crystal	functional	remark	reaction energy relative to isolated adsorbed species, without coadsorbate interactions [eV]
the reaction COH* → CO* + H* on Ru(0001)	RPBE//rev-vdW-DF2	not checked against measurements	-0.88